Relaxed structures from a DFT study of these cases:
- HfCl4 adsorbed on a full inhibitor layer of butanethiol (bound by BuSH → C4H9S* + ½ H2; 5.7 per nm²) on bare Ir(111)
- the reaction [C4H9S]* + HfCl4 → Cl* + [C4H9S]HfCl3 at a full inhibitor layer of butanethiol (bound by BuSH → C4H9S* + ½ H2; 5.7 per nm²) on bare Ir(111)
- HfCl4 adsorbed on a full inhibitor layer of butanethiol (bound by BuSH → C4H9S* + ½ H2; 5.7 per nm²), less one molecule per cell, on bare Ir(111)
- the reaction HfCl4 → HfCl3* + Cl* at a full inhibitor layer of butanethiol (bound by BuSH → C4H9S* + ½ H2; 5.7 per nm²), less one molecule per cell, on bare Ir(111)
- the reaction [C4H9S]* + HfCl4 → Cl* + [C4H9S]HfCl3 at a full inhibitor layer of butanethiol (bound by BuSH → C4H9S* + ½ H2; 5.7 per nm²), less one molecule per cell, on bare Ir(111)

They can include metastable forms and reference structures, such as a clean host or a free molecule. Learned potentials proposed many of the starting structures, and made any amorphous part.

A slab (C36H81Ir100S9), relaxed in r2SCAN+rVV10 with the first 50 atoms held:
226
Lattice="13.5546 0 0 -6.7773 11.7386 0 0 0 27.5" pbc="T T F"
Ir 0 1.565 6
Ir 2.711 1.565 6
Ir 5.422 1.565 6
Ir 8.133 1.565 6
Ir 10.844 1.565 6
Ir -1.355 3.913 6
Ir 1.356 3.913 6
Ir 4.066 3.913 6
Ir 6.777 3.913 6
Ir 9.488 3.913 6
Ir -2.711 6.261 6
Ir 0 6.261 6
Ir 2.711 6.261 6
Ir 5.422 6.261 6
Ir 8.133 6.261 6
Ir -4.066 8.608 6
Ir -1.355 8.608 6
Ir 1.356 8.608 6
Ir 4.066 8.608 6
Ir 6.777 8.608 6
Ir -5.422 10.956 6
Ir -2.711 10.956 6
Ir 0 10.956 6
Ir 2.711 10.956 6
Ir 5.422 10.956 6
Ir 1.355 0.783 8.213
Ir 4.066 0.783 8.213
Ir 6.777 0.783 8.213
Ir 9.488 0.783 8.213
Ir 12.199 0.783 8.213
Ir 0 3.13 8.213
Ir 2.711 3.13 8.213
Ir 5.422 3.13 8.213
Ir 8.133 3.13 8.213
Ir 10.844 3.13 8.213
Ir -1.356 5.478 8.213
Ir 1.355 5.478 8.213
Ir 4.066 5.478 8.213
Ir 6.777 5.478 8.213
Ir 9.488 5.478 8.213
Ir -2.711 7.826 8.213
Ir 0 7.826 8.213
Ir 2.711 7.826 8.213
Ir 5.422 7.826 8.213
Ir 8.133 7.826 8.213
Ir -4.066 10.174 8.213
Ir -1.355 10.174 8.213
Ir 1.355 10.174 8.213
Ir 4.066 10.174 8.213
Ir 6.777 10.174 8.213
Ir 2.721 0.018 10.424
Ir 5.406 0.017 10.43
Ir 10.855 0.001 10.407
Ir -1.35 2.343 10.399
Ir 1.335 2.349 10.433
Ir 4.059 2.345 10.394
Ir 6.784 2.342 10.408
Ir 9.488 2.339 10.384
Ir -0.003 4.692 10.44
Ir 2.712 4.713 10.405
Ir 5.436 4.688 10.379
Ir 8.134 4.692 10.436
Ir 10.844 4.688 10.379
Ir -1.351 7.04 10.385
Ir 1.357 7.038 10.39
Ir 4.067 7.05 10.38
Ir 6.787 7.038 10.371
Ir 9.489 7.036 10.375
Ir -5.406 9.397 10.391
Ir -2.717 9.383 10.436
Ir -0.002 9.386 10.371
Ir 2.724 9.398 10.404
Ir 5.421 9.4 10.418
Ir -6.755 11.727 10.428
Ir 1.355 11.733 10.384
Ir 10.827 1.558 12.528
Ir 4.083 3.964 12.511
Ir -2.718 6.242 12.519
Ir 5.453 6.247 12.535
Ir 1.356 8.648 12.511
Ir 6.751 8.608 12.509
Ir -0.039 10.929 12.522
Ir 8.128 1.492 12.609
Ir 2.685 1.618 12.642
Ir -1.348 3.949 12.648
Ir 6.788 3.909 12.631
Ir 9.478 3.909 12.596
Ir 1.339 3.952 12.617
Ir 8.108 6.245 12.649
Ir -0.002 6.258 12.641
Ir 2.732 6.279 12.642
Ir -4.081 8.526 12.609
Ir -1.359 8.593 12.625
Ir 4.082 8.613 12.646
Ir -5.356 10.946 12.633
Ir -2.685 10.974 12.643
Ir -0.024 1.532 12.651
Ir 5.407 1.578 12.672
Ir 2.677 10.927 12.666
Ir 5.435 10.921 12.658
S 10.781 3.329 14.391
S 13.083 0.183 14.548
S 2.333 3.085 14.496
S 3.756 7.269 14.496
S -0.383 7.617 14.47
S 8.785 0.327 14.554
S 6.278 2.755 14.556
S 8.742 7.358 14.574
S -3.885 10.584 14.552
H 7.383 9.272 15.122
H -2.403 6.524 15.226
H 6.442 7.766 15.219
H 6.507 0.14 15.317
H 0.063 3.014 15.301
H 0.511 10.281 15.286
H 4.511 4.292 15.353
H 10.932 0.869 15.478
C 7.39 8.241 15.485
H 2.99 1.074 15.562
H 1.679 7.691 15.637
C 0.642 11.331 15.565
C -1.476 6.832 15.71
H 2.751 9.095 15.709
C 1.024 2.837 15.786
C 5.413 3.844 15.77
H 9.687 5.024 15.752
C 2.705 8.009 15.826
C 3.221 0.065 15.892
C 11.913 0.645 15.885
H 6.151 4.64 15.922
C 10.22 4.105 16.006
H -0.93 5.939 16.034
H 4.302 0.004 16.054
H 1.074 1.794 16.108
H 8.473 2.885 16.098
H 12.325 1.552 16.339
H -2.344 8.621 16.509
H 4.421 10.459 16.515
H -2.423 4.343 16.556
H 1.19 4.822 16.607
C 9.346 3.094 16.725
H 9.895 2.153 16.811
H 4.275 2.442 16.935
C -1.699 7.801 16.853
H -5.406 11.336 16.859
C 5.07 11.254 16.901
C 1.256 3.781 16.952
C 7.633 8.188 16.985
H 6.061 10.803 17.026
C 1.015 11.498 17.031
C 5.158 3.077 17.057
H 7.793 6.065 17.139
H 3.401 6.448 17.116
H -0.735 8.252 17.119
C -4.339 11.36 17.114
H 8.116 0.791 17.203
C 3.192 7.523 17.178
H 8.69 8.389 17.195
H 6.001 2.399 17.251
H 2.27 3.651 17.347
H 1.88 10.863 17.265
H 6.171 6.677 17.374
H 4.143 8.003 17.44
H -4.064 10.328 17.355
H 7.07 9.004 17.455
C 7.222 6.871 17.615
H -0.771 3.686 17.67
H 5.821 0.138 17.779
H -0.523 10.182 17.784
H -3.282 6.741 17.858
H 1.237 7.234 18
C -0.132 11.184 17.984
H 2.407 1.526 18.117
C 0.239 3.522 18.062
C 8.887 3.516 18.123
H 8.312 4.442 18.063
H 4.178 4.707 18.072
C -2.286 7.135 18.09
H 10.374 0.468 18.16
C 2.648 0.484 18.349
H 0.28 2.461 18.337
C 4.995 4.001 18.259
H 5.902 4.606 18.349
C 2.159 7.759 18.277
H 1.895 8.822 18.315
C 4.579 11.736 18.264
H -1.666 6.268 18.35
H 8.185 2.754 18.484
H 3.708 0.475 18.628
H 12.034 0.782 18.623
H 10.696 4.481 18.854
H -2.941 8.972 19.046
H 3.778 9.856 18.961
C 10.017 3.674 19.133
H 0.429 5.44 19.062
C 7.428 6.863 19.123
H 10.606 2.756 19.21
H 0.733 0.04 19.263
C 0.46 4.375 19.302
C -2.345 8.084 19.28
C 4.499 10.61 19.283
H 8.476 7.035 19.378
H 5.467 10.113 19.397
C 0.284 11.301 19.444
C 1.796 0.007 19.518
H 3.792 2.728 19.545
C 4.747 3.259 19.565
H 7.128 5.917 19.579
H 2.89 6.223 19.616
C 2.636 7.285 19.643
H 6.84 7.657 19.594
H -1.342 8.426 19.551
H 7.454 0.561 19.658
H 5.53 2.517 19.75
H 1.437 4.168 19.747
H 1.071 10.582 19.689
H -4.741 10.711 19.779
H 3.53 7.828 19.959
H 9.627 3.907 20.126
H -0.301 4.181 20.06
H -0.556 11.121 20.119
H -2.784 7.608 20.159
H 4.188 10.971 20.266
H 1.946 0.621 20.408
H 4.729 3.946 20.415
H 1.87 7.424 20.408

A slab (C36Cl4H81HfIr100S9), relaxed in r2SCAN+rVV10 with the first 50 atoms held:
231
Lattice="13.5546 0 0 -6.7773 11.7386 0 0 0 32.5" pbc="T T F"
Ir 0 1.565 6
Ir 2.711 1.565 6
Ir 5.422 1.565 6
Ir 8.133 1.565 6
Ir 10.844 1.565 6
Ir -1.355 3.913 6
Ir 1.356 3.913 6
Ir 4.066 3.913 6
Ir 6.777 3.913 6
Ir 9.488 3.913 6
Ir -2.711 6.261 6
Ir 0 6.261 6
Ir 2.711 6.261 6
Ir 5.422 6.261 6
Ir 8.133 6.261 6
Ir -4.066 8.608 6
Ir -1.355 8.608 6
Ir 1.356 8.608 6
Ir 4.066 8.608 6
Ir 6.777 8.608 6
Ir -5.422 10.956 6
Ir -2.711 10.956 6
Ir 0 10.956 6
Ir 2.711 10.956 6
Ir 5.422 10.956 6
Ir 1.355 0.783 8.213
Ir 4.066 0.783 8.213
Ir 6.777 0.783 8.213
Ir 9.488 0.783 8.213
Ir 12.199 0.783 8.213
Ir 0 3.13 8.213
Ir 2.711 3.13 8.213
Ir 5.422 3.13 8.213
Ir 8.133 3.13 8.213
Ir 10.844 3.13 8.213
Ir -1.356 5.478 8.213
Ir 1.355 5.478 8.213
Ir 4.066 5.478 8.213
Ir 6.777 5.478 8.213
Ir 9.488 5.478 8.213
Ir -2.711 7.826 8.213
Ir 0 7.826 8.213
Ir 2.711 7.826 8.213
Ir 5.422 7.826 8.213
Ir 8.133 7.826 8.213
Ir -4.066 10.174 8.213
Ir -1.355 10.174 8.213
Ir 1.355 10.174 8.213
Ir 4.066 10.174 8.213
Ir 6.777 10.174 8.213
Ir 2.732 0.006 10.421
Ir -1.346 2.339 10.39
Ir 1.349 2.338 10.412
Ir 4.069 2.342 10.38
Ir 9.491 2.336 10.393
Ir 6.782 2.35 10.358
Ir -2.712 4.703 10.397
Ir 0.003 4.689 10.397
Ir 2.72 4.699 10.372
Ir 5.428 4.701 10.42
Ir 8.14 4.693 10.445
Ir -4.05 7.032 10.418
Ir -1.368 7.04 10.393
Ir 1.354 7.032 10.388
Ir 4.079 7.041 10.395
Ir -2.71 9.384 10.372
Ir 0.006 9.393 10.37
Ir 2.711 9.393 10.371
Ir 5.436 9.4 10.421
Ir 8.132 9.376 10.396
Ir -6.767 11.727 10.401
Ir -1.374 11.729 10.408
Ir 1.366 11.726 10.41
Ir 4.077 11.73 10.433
Ir 6.776 7.036 10.469
Ir 8.132 1.548 12.521
Ir 5.421 1.591 12.538
Ir -1.34 3.908 12.511
Ir 4.056 3.959 12.539
Ir 2.682 6.3 12.548
Ir -1.329 8.604 12.515
Ir 1.349 8.6 12.529
Ir -0.019 1.573 12.637
Ir 2.694 1.594 12.614
Ir 10.795 1.572 12.628
Ir 1.32 3.935 12.602
Ir 6.768 3.934 12.63
Ir 8.148 6.248 12.636
Ir 0.004 6.282 12.616
Ir -4.034 8.582 12.551
Ir 4.041 8.622 12.594
Ir 6.738 8.609 12.625
Ir 0.023 10.932 12.588
Ir 2.691 10.93 12.613
Ir -5.386 10.952 12.552
Ir 5.443 10.98 12.627
Ir 9.481 3.866 12.657
Ir 5.407 6.246 12.715
Ir -2.633 11.005 12.876
Ir -2.695 6.249 12.98
S 2.578 3.137 14.326
S -4.183 10.173 14.334
S 6.415 2.487 14.381
S 13.216 0.253 14.524
S 10.38 2.817 14.537
S 9.225 6.672 14.627
S -1.012 11.137 14.609
S -1.037 6.384 14.657
H -0.802 3.992 14.935
S 4.78 6.003 14.982
Cl 2.638 10.614 15.041
Cl 6.54 8.781 15.062
Hf 3.979 8.44 15.175
H -0.111 9.01 15.318
H 9.073 1.057 15.508
H 0.555 4.961 15.493
H 8.285 2.609 15.612
C -0.528 4.853 15.551
H 4.551 1.841 15.672
H -1.827 9.149 15.733
C -0.872 9.681 15.717
C 9.224 2.096 15.784
H 4.84 3.591 15.835
H 0.839 2.582 15.865
C 5.308 2.607 15.852
H 8.38 4.834 15.937
H 10.136 4.827 15.859
H 11.336 0.321 16.048
C 12.32 0.793 16.044
H 12.2 1.876 15.99
C 1.911 2.714 16.012
C 9.267 5.461 16.01
Cl 1.952 7.409 16.01
C -4.084 10.933 16.014
H -3.14 11.483 16.039
H -4.925 11.627 15.996
H 2.362 1.746 16.228
H 6.514 4.913 16.211
H 6.709 6.67 16.269
C 5.991 5.857 16.352
H 6.667 1.398 16.948
H 1.776 4.672 16.935
H 3.332 3.934 17.045
H -2.057 4.494 17.034
C -0.982 4.666 16.987
H -3.5 9.123 17.037
H 0.526 10.664 17.004
C 6.079 2.302 17.119
C 2.267 3.712 17.095
H -5.211 9.497 17.143
C -0.479 10.236 17.082
C 13.159 0.365 17.245
H 0.58 0.855 17.205
C 9.647 2.254 17.238
C -4.212 9.944 17.154
H 6.555 11.024 17.192
H 10.726 2.379 17.34
H 6.792 3.104 17.35
H -0.533 3.72 17.317
C 9.339 6.26 17.307
H -3.286 6.841 17.307
H 8.528 6.996 17.332
H -1.15 11.063 17.347
Cl 4.429 9.3 17.439
H 4.273 6.432 17.544
H 9.202 3.169 17.623
C 5.222 5.903 17.68
H -1.178 6.661 17.728
H 0.447 6.056 17.802
H 9.734 0.183 17.866
H 8.146 0.876 17.948
H 0.208 8.404 17.945
H 4.957 4.887 17.982
C -0.595 5.769 17.962
C 9.198 1.098 18.133
H 4.511 1.217 18.087
H -1.491 8.74 18.248
C -0.496 9.199 18.196
C 5.144 2.085 18.3
H 4.468 2.933 18.378
H 6.369 7.541 18.449
C 1.927 3.17 18.485
C -3.971 10.662 18.48
H -2.948 11.05 18.495
H -4.632 11.531 18.536
H 11.527 0.208 18.605
C 12.5 0.696 18.577
H 12.319 1.776 18.639
H 2.389 2.185 18.613
H 0.85 2.999 18.561
H 10.091 4.677 18.56
H 8.356 4.818 18.567
C 9.28 5.407 18.571
C 5.988 6.58 18.81
H 6.85 5.971 19.08
H 2.05 5.125 19.428
C -0.799 5.379 19.421
C -0.138 9.801 19.547
H 0.853 10.262 19.512
H 6.554 1.066 19.606
C 9.376 1.433 19.609
C 5.856 1.904 19.63
C 2.387 4.101 19.6
H -1.824 5.073 19.623
H 3.476 4.129 19.667
H -0.156 4.546 19.701
H -3.433 8.98 19.726
H -5.165 9.3 19.669
C -4.181 9.773 19.693
C 13.3 0.246 19.79
H 10.41 1.688 19.843
H 4.256 7.423 19.79
H -0.857 10.569 19.843
H 6.705 10.909 19.751
H 0.711 0.753 19.854
H 8.759 2.292 19.885
H 6.425 2.803 19.887
C 9.368 6.225 19.85
H -3.246 6.778 19.89
H 8.557 6.949 19.921
C 5.125 6.811 20.042
H -0.565 6.212 20.087
H 9.086 0.597 20.25
H -0.123 9.041 20.331
H 5.142 1.724 20.437
H 4.766 5.867 20.46
H 2.007 3.778 20.571
H -4.105 10.343 20.621
H 12.755 0.456 20.712
H 9.326 5.581 20.732
H 5.685 7.327 20.825

A slab (C36Cl4H81HfIr100S9), relaxed in r2SCAN+rVV10 with the first 50 atoms held:
231
Lattice="13.5546 0 0 -6.7773 11.7386 0 0 0 32.5" pbc="T T F"
Ir 0 1.565 6
Ir 2.711 1.565 6
Ir 5.422 1.565 6
Ir 8.133 1.565 6
Ir 10.844 1.565 6
Ir -1.355 3.913 6
Ir 1.356 3.913 6
Ir 4.066 3.913 6
Ir 6.777 3.913 6
Ir 9.488 3.913 6
Ir -2.711 6.261 6
Ir 0 6.261 6
Ir 2.711 6.261 6
Ir 5.422 6.261 6
Ir 8.133 6.261 6
Ir -4.066 8.608 6
Ir -1.355 8.608 6
Ir 1.356 8.608 6
Ir 4.066 8.608 6
Ir 6.777 8.608 6
Ir -5.422 10.956 6
Ir -2.711 10.956 6
Ir 0 10.956 6
Ir 2.711 10.956 6
Ir 5.422 10.956 6
Ir 1.355 0.783 8.213
Ir 4.066 0.783 8.213
Ir 6.777 0.783 8.213
Ir 9.488 0.783 8.213
Ir 12.199 0.783 8.213
Ir 0 3.13 8.213
Ir 2.711 3.13 8.213
Ir 5.422 3.13 8.213
Ir 8.133 3.13 8.213
Ir 10.844 3.13 8.213
Ir -1.356 5.478 8.213
Ir 1.355 5.478 8.213
Ir 4.066 5.478 8.213
Ir 6.777 5.478 8.213
Ir 9.488 5.478 8.213
Ir -2.711 7.826 8.213
Ir 0 7.826 8.213
Ir 2.711 7.826 8.213
Ir 5.422 7.826 8.213
Ir 8.133 7.826 8.213
Ir -4.066 10.174 8.213
Ir -1.355 10.174 8.213
Ir 1.355 10.174 8.213
Ir 4.066 10.174 8.213
Ir 6.777 10.174 8.213
Ir 5.413 0.019 10.434
Ir -1.335 2.342 10.38
Ir 4.062 2.338 10.413
Ir 6.785 2.348 10.408
Ir 9.493 2.346 10.373
Ir -2.701 4.701 10.381
Ir 0.018 4.688 10.427
Ir 2.715 4.686 10.387
Ir 5.431 4.694 10.4
Ir 8.141 4.702 10.434
Ir -4.054 7.029 10.41
Ir 1.347 7.035 10.442
Ir 4.063 7.045 10.389
Ir 6.776 7.032 10.381
Ir -1.343 7.057 10.388
Ir -5.41 9.383 10.365
Ir -2.723 9.401 10.415
Ir 0.009 9.394 10.38
Ir 2.725 9.39 10.442
Ir 5.416 9.393 10.413
Ir -6.771 11.735 10.375
Ir -4.048 11.73 10.392
Ir 1.357 11.729 10.388
Ir 4.076 11.737 10.398
Ir 1.356 2.343 10.459
Ir 10.845 1.561 12.521
Ir 4.056 3.946 12.544
Ir -1.357 8.627 12.536
Ir 6.756 8.614 12.504
Ir -5.438 10.894 12.515
Ir 0.012 10.976 12.538
Ir -0.006 1.536 12.639
Ir 8.15 1.525 12.591
Ir 2.717 1.565 12.611
Ir -1.345 3.895 12.573
Ir 6.793 3.936 12.622
Ir 9.488 3.917 12.577
Ir 2.72 6.231 12.624
Ir 5.416 6.248 12.559
Ir -2.678 6.267 12.552
Ir -0.009 6.281 12.617
Ir -4.103 8.575 12.621
Ir 1.365 8.61 12.609
Ir 4.086 8.596 12.641
Ir 5.425 10.935 12.641
Ir 5.445 1.625 12.661
Ir 1.36 3.885 12.668
Ir 8.111 6.258 12.66
Ir 2.678 10.95 12.653
Ir -2.761 10.964 12.865
S 10.801 3.289 14.359
S -1.412 9.926 14.409
S 13.129 0.197 14.519
S 2.81 0.303 14.546
S 8.994 0.524 14.543
S 8.861 7.41 14.549
S 6.382 2.783 14.555
Cl -1.375 6.248 14.641
S 4.308 7.901 14.839
S 1.919 3.978 14.92
Cl 1.246 8.719 15.032
H 6.654 8.079 15.233
H 7.802 9.441 15.237
Hf 2.198 6.483 15.295
H 9.797 5.165 15.494
C 7.655 8.398 15.529
H 6.889 0.612 15.709
H 5.793 4.799 15.689
H -2.369 8.143 15.652
H 5.338 9.831 15.665
H 3.583 9.983 15.747
H 0.601 2.23 15.778
H 4.436 3.677 15.757
C 9.994 4.142 15.819
C 7.835 0.114 15.917
H 11.135 0.234 15.864
H 4.827 0.436 15.92
H 11.958 1.786 15.902
H 9.038 3.609 15.884
C 5.517 3.758 15.864
C -2.275 9.202 15.884
H -3.268 9.649 15.896
H 0.901 10.78 15.949
C 12.107 0.71 15.969
C 3.798 0.78 16.039
C 4.426 9.33 15.989
H 3.785 1.871 16.053
C 0.762 3.248 16.13
H -0.176 3.8 16.06
H -1.823 4.624 16.976
C 7.873 8.196 17.017
H -0.452 9.047 16.983
C 10.793 4.077 17.101
Cl 3.642 5.921 17.127
H 7.988 6.052 17.091
Cl 0.479 6.432 17.086
C -1.468 9.414 17.146
H 9.507 0.21 17.244
C 8.493 0.609 17.196
H 8.604 1.699 17.17
H 5.881 2.136 17.219
C 6.052 3.217 17.189
H 7.142 3.344 17.195
H 6.367 6.676 17.233
H -3.699 10.858 17.232
H 6.442 11.036 17.17
C 3.104 0.21 17.27
C 12.821 0.315 17.255
H 2.056 0.519 17.255
H 11.046 3.04 17.34
H -4.622 8.328 17.26
H 0.136 0.958 17.403
H -1.39 10.478 17.384
C 1.38 3.308 17.526
C 7.4 6.853 17.549
C 4.472 8.968 17.47
H 7.34 8.998 17.545
H 2.039 4.173 17.593
H 4.919 7.985 17.607
H 2.016 2.435 17.678
H 2.415 8.336 17.701
H 9.826 5.741 18.04
H 5.147 9.666 17.97
H -2.122 7.592 18.064
H 2.706 10.015 18.079
C 3.128 9.011 18.18
H 9.023 4.212 18.321
C 10.01 4.687 18.262
C -2.05 8.651 18.334
H 5.651 4.915 18.444
H 0.764 10.858 18.425
H 4.297 11.461 18.35
C 7.736 0.196 18.454
C 11.915 0.403 18.481
H 6.757 0.681 18.454
H 11.475 1.403 18.55
H 4.403 3.712 18.492
C 5.488 3.838 18.463
H -0.234 4.308 18.487
H -3.069 8.995 18.541
H 4.786 0.319 18.609
C 3.741 0.641 18.586
H 3.759 1.733 18.646
H -0.295 2.574 18.697
C 0.382 3.429 18.669
C 7.508 6.811 19.068
H 8.504 7.122 19.396
H -0.178 8.437 19.387
H 7.324 5.816 19.475
H 6.785 7.496 19.521
C 10.715 4.573 19.606
H -1.91 5.146 19.613
C 3.251 8.641 19.65
C -1.188 8.805 19.579
C 8.485 0.547 19.732
H 8.792 1.596 19.735
C 6.114 3.254 19.722
H 7.203 3.363 19.71
H 6.34 10.827 19.722
C 3.006 0.072 19.791
C 12.633 0.068 19.78
H 1.964 0.394 19.795
H 5.895 2.19 19.829
H 10.966 3.534 19.839
H 3.606 7.612 19.754
H -3.766 10.718 19.779
H 2.608 11.677 19.839
H -1.117 9.854 19.882
H -0.15 0.805 20.009
C 1.093 3.584 20.006
H 1.709 4.487 20.003
H 1.751 2.735 20.213
H 2.292 8.717 20.166
H 3.962 9.295 20.164
H 10.081 4.954 20.409
H -1.598 8.243 20.421
H 11.937 0.048 20.621
H 7.865 0.379 20.616
H 5.741 3.761 20.614
H 3.462 0.398 20.728
H 0.383 3.664 20.833

A slab (C32ClH72Ir100S8), relaxed in r2SCAN+rVV10 with the first 50 atoms held:
213
Lattice="13.5546 0 0 -6.7773 11.7386 0 0 0 32.5" pbc="T T F"
Ir 0 1.565 6
Ir 2.711 1.565 6
Ir 5.422 1.565 6
Ir 8.133 1.565 6
Ir 10.844 1.565 6
Ir -1.355 3.913 6
Ir 1.356 3.913 6
Ir 4.066 3.913 6
Ir 6.777 3.913 6
Ir 9.488 3.913 6
Ir -2.711 6.261 6
Ir 0 6.261 6
Ir 2.711 6.261 6
Ir 5.422 6.261 6
Ir 8.133 6.261 6
Ir -4.066 8.608 6
Ir -1.355 8.608 6
Ir 1.356 8.608 6
Ir 4.066 8.608 6
Ir 6.777 8.608 6
Ir -5.422 10.956 6
Ir -2.711 10.956 6
Ir 0 10.956 6
Ir 2.711 10.956 6
Ir 5.422 10.956 6
Ir 1.355 0.783 8.213
Ir 4.066 0.783 8.213
Ir 6.777 0.783 8.213
Ir 9.488 0.783 8.213
Ir 12.199 0.783 8.213
Ir 0 3.13 8.213
Ir 2.711 3.13 8.213
Ir 5.422 3.13 8.213
Ir 8.133 3.13 8.213
Ir 10.844 3.13 8.213
Ir -1.356 5.478 8.213
Ir 1.355 5.478 8.213
Ir 4.066 5.478 8.213
Ir 6.777 5.478 8.213
Ir 9.488 5.478 8.213
Ir -2.711 7.826 8.213
Ir 0 7.826 8.213
Ir 2.711 7.826 8.213
Ir 5.422 7.826 8.213
Ir 8.133 7.826 8.213
Ir -4.066 10.174 8.213
Ir -1.355 10.174 8.213
Ir 1.355 10.174 8.213
Ir 4.066 10.174 8.213
Ir 6.777 10.174 8.213
Ir 5.409 0.019 10.434
Ir -1.343 2.345 10.385
Ir 1.352 2.341 10.445
Ir 4.061 2.335 10.407
Ir 6.785 2.349 10.406
Ir 9.499 2.35 10.376
Ir -2.704 4.699 10.389
Ir -0.004 4.695 10.428
Ir 2.71 4.711 10.417
Ir 5.433 4.689 10.385
Ir 8.142 4.699 10.431
Ir -4.067 7.044 10.385
Ir -1.349 7.047 10.416
Ir 1.349 7.041 10.403
Ir 4.06 7.048 10.381
Ir 6.782 7.033 10.369
Ir -5.412 9.388 10.372
Ir -2.721 9.395 10.44
Ir 0 9.395 10.369
Ir 2.72 9.4 10.404
Ir 5.411 9.396 10.413
Ir -6.77 11.736 10.385
Ir -4.048 11.728 10.406
Ir 1.354 11.735 10.382
Ir 4.075 11.736 10.383
Ir 10.853 1.559 12.49
Ir 4.025 3.948 12.539
Ir 5.433 6.246 12.529
Ir -2.696 6.275 12.53
Ir 1.335 8.63 12.519
Ir 6.741 8.615 12.503
Ir -5.433 10.908 12.528
Ir 0.008 10.965 12.539
Ir 8.148 1.537 12.588
Ir -1.364 3.933 12.65
Ir 1.356 3.91 12.57
Ir 6.802 3.932 12.604
Ir 9.501 3.938 12.617
Ir -0.005 6.272 12.64
Ir 8.11 6.261 12.647
Ir -1.352 8.586 12.589
Ir 4.077 8.599 12.633
Ir 2.674 10.936 12.641
Ir 5.421 10.937 12.637
Ir -0.005 1.573 12.662
Ir 2.711 1.598 12.652
Ir 5.443 1.631 12.652
Ir 2.721 6.263 12.666
Ir -4.122 8.578 12.653
Ir -2.738 10.953 12.912
S 13.117 0.186 14.509
S 9.066 0.563 14.475
S 6.243 2.864 14.55
S 10.798 3.572 14.487
S -1.375 9.839 14.471
S 2.858 0.33 14.57
S 3.563 7.405 14.556
S 8.719 7.409 14.567
H 6.78 8.885 14.8
Cl 0.016 6.256 15.013
H 5.018 4.894 15.093
H 1.432 8.292 15.327
H 2.747 9.496 15.288
H -2.47 5.797 15.401
C 7.224 8.091 15.421
H 6.874 0.362 15.493
H 6.512 7.261 15.456
C 5.176 3.946 15.611
C 2.473 8.488 15.598
H 4.72 1.419 15.724
H 11.377 1.408 15.711
H -2.443 8.068 15.695
C 7.882 0.098 15.813
H 4.203 3.474 15.762
C 10.725 4.849 15.802
C 11.983 0.528 15.924
C -2.269 9.117 15.933
C 3.892 0.784 16.03
H -3.232 9.627 16.011
H 1.157 10.755 15.953
H 4.552 11.39 15.963
H 9.668 4.941 16.068
H -2.471 11.585 16.403
H -0.973 4.117 16.57
H 2.575 2.358 16.696
H 6.911 4.594 16.696
H 8.293 1.945 16.817
C 7.522 8.616 16.814
H -5.347 9.471 16.762
C 5.942 4.127 16.914
C 8.324 0.871 17.043
C -1.969 4.362 16.955
C 2.98 1.41 17.072
H 2.606 6.129 17.097
C 2.728 8.276 17.081
H -0.548 8.598 17.095
C 12.788 0.672 17.204
H 2.115 0.756 17.226
H -0.203 1.612 17.183
H 6.576 9.009 17.213
C -1.396 9.291 17.163
H -0.965 10.297 17.185
H 9.369 0.634 17.263
H 6.177 3.142 17.335
H 3.808 8.343 17.277
H 6.748 11.602 17.271
H 11.16 3.437 17.365
H 1.105 6.926 17.483
H 9.078 7.279 17.46
H 5.11 5.992 17.594
H -1.413 6.314 17.622
H 7.461 6.642 17.642
H 2.272 9.121 17.618
C 2.185 6.973 17.654
C 8.062 7.551 17.762
C 5.186 4.956 17.947
H 6.423 0.781 18.047
H 4.156 4.591 18.024
C -1.83 5.401 18.06
C 7.476 0.578 18.273
H 4.575 2.244 18.257
C 11.892 0.631 18.44
H 11.147 1.43 18.377
C 3.683 1.632 18.408
H -2.678 8.09 18.407
H 4.552 11.427 18.44
H -2.821 5.659 18.453
C -2.171 9.056 18.455
H -2.962 9.812 18.533
H 0.761 11.248 18.507
H 4.037 0.666 18.79
H 0.058 4.653 18.803
H 2.402 3.251 19.063
C 2.489 6.844 19.14
C -0.932 4.912 19.189
C 8.034 7.991 19.218
H 7.88 2.466 19.257
C 5.849 4.897 19.317
H 6.901 5.191 19.263
H 3.562 6.927 19.33
C 2.776 2.293 19.435
H -4.975 8.927 19.358
C 7.918 1.397 19.479
H 2.15 5.889 19.545
H 7.006 8.153 19.553
H -0.477 8.364 19.61
C 12.673 0.765 19.738
H 1.911 1.664 19.654
H 5.815 3.88 19.716
H -1.349 4.019 19.661
H 1.996 7.638 19.709
C -1.28 9.103 19.688
H 8.947 1.155 19.756
H -0.354 1.72 19.776
H -0.815 10.086 19.803
H 6.64 11.707 19.832
H 8.484 7.244 19.876
H 5.356 5.554 20.036
H -0.801 5.671 19.963
H 7.284 1.212 20.349
H 3.301 2.481 20.374
H 12.016 0.714 20.609
H -1.844 8.89 20.598
